Task: estimate the RPBE//r2SCAN+rVV10 result for the removal of one surface atom as SiI4(g) on rearranged form of bare C54-TiSi2(001), after adsorbing 11.5 I per nm² (1.57 nm² cell) (remark: not checked against measurements; a rebuilt layer, which a real surface needn't reach; an upper bound; r2SCAN+rVV10's magnetism here may be an artefact).
Answer: E<sub>rem</sub>, lowest value among the sites found, any ligands sourced from the surface -0.72 eV

Q: What does optB86b-vdW on r2SCAN geometries give for Sb diffusing by the vacancy mechanism in iridium monosilicide [Pnma] (substitutional on the Si site, paired with a Si vacancy, b < a < c setting, chemical potentials limited by the elemental phases or spontaneous vacancy formation, competing compounds neglected) (remark: the same calculation in r2SCAN missed its lab check; an upper bound; diffusion in real samples may be far faster)?
A: The activation energy of diffusion with equilibrium vacancies, Ir-rich is 3.20 eV and the activation energy of diffusion with equilibrium vacancies, Si-rich is 4.50 eV.

Task: estimate the r2SCAN result for the polar Pca2₁ phase of HfO<sub>2</sub> with 6.25 cat.% La and 6.25 cat.% Ta (epitaxially strained to the (001) plane of the polar phase at -2% biaxial strain, in its own lowest-energy orientation, single Hf<sub>28</sub>La<sub>2</sub>Ta<sub>2</sub>O<sub>64</sub> SQS) (remark: not checked against measurements).
Answer: film energy relative to the polar orthorhombic phase (Pca2_1) film -21.2 meV per formula unit

Task: estimate the RPBE result for a single Zn adatom at a B step (with a triangular microfacet) of Ag(111).
Answer: E(step foot) − E(terrace) -0.291 eV

Q: What does DD-PBE0 on HSE06 geometries give for Cl<sub>O</sub>-N<sub>O</sub> in m-zirconium dioxide (charge -1, spin 1/2, on the O site with 4 Zr at a mean 2.21 Å and the O site with 3 Zr at a mean 2.09 Å, about C1 symmetry, nucleus: Zr with 6 O at 2.10 to 2.28 Å and 1 Cl at 2.42 Å, with the most spin) (remark: hardly checked against measurements for such a metal; much of the isotropic part may be the PAW potential's error; the isotropic part is numerically unsure by about 3 MHz; the orbital term is left out, and may be large; the isotropic part lacks core polarization)?
A: The ⁹¹Zr isotropic hyperfine coupling constant is 64.1 MHz.

Q: What does B3LYP-D4/C-PCM give for the aqueous oxidation of the Si-Si bond of Si(OSiH3)(SiH3)2-SiH3 (a cluster model of silicon under its native oxide) by HO2⁻ (3 further explicit waters, etchant at 1 mol/L, multistep oxidation) (remark: this method missed its lab check)?
A: The G(top) − G(bottom) at 25 °C for the two points that set the ωB97M-V barrier is 9.1 kJ/mol.

Q: What does rev-vdW-DF2 give for the reaction AlI3* → AlI2* + I* on Al-terminated γ-TiAl(110) precovered with 8.8 Cl per nm² (surface cell area 1.37 nm²) (remark: this method missed its lab check on clean surfaces' barriers; the layer has a lower arrangement that the search missed; the surface itself rearranges; the layer rearranges into a higher form than its reference, and a lower one may exist; the search may have missed a lower arrangement of the layer; may include a further rebuilding of the surface; the layer is metastable; any barrier to entering the layer is left out)?
A: The apparent activation energy relative to the gas-phase reactant is -0.75 eV.

Task: estimate the HSE06 result for a F-for-C substitution next to a vanadium-for-Si substitution in 4H-silicon carbide (4H polytype, charge +3, spin 1/2, on the quasi-cubic site of C and the quasi-cubic site of Si, about C1 symmetry, nucleus: C with 3 Si at 1.86 to 1.89 Å and 1 V at 1.91 Å, 1.91 Å from the atom with the most spin).
Answer: smallest-magnitude principal component of the carbon-13 HFC tensor -12.0 MHz, intermediate-magnitude principal value of the ¹³C hyperfine tensor -16.3 MHz, largest-magnitude principal value of the ¹³C hyperfine tensor -18.5 MHz and part of the ¹³C hyperfine constant a<sub>iso</sub> due to core-electron spin polarization 2.84 MHz